Simulation summary

Compound  Method  Remark  Thermochemical threshold energy at 0 K [eV]
gas-phase ion-pair dissociation e⁻ + SbH2 → SbH⁺ + H⁻ + e⁻  CCSD(T)//ωB97X-D3(BJ)  not checked against measurements  10.48
dissociative electron ionisation of an isolated HfCl3(NH2) molecule giving neutral HfCl2(NH2), Cl⁺ and 2 outgoing electrons  r2SCAN-D4//ωB97X-D3(BJ)  not checked against measurements  18.29
gas-phase dissociative ionization e⁻ + GeCpMe3 → GeCpMe2⁺ + CH3 + 2 e⁻  PBE0-D3(BJ)//ωB97X-D3(BJ)  not checked against measurements  8.99
the gas-phase ion-pair formation e⁻ + AsCl2Br → AsClBr⁺ + Cl⁻ + e⁻  CCSD(T)//ωB97X-D3(BJ)  not checked against measurements  8.05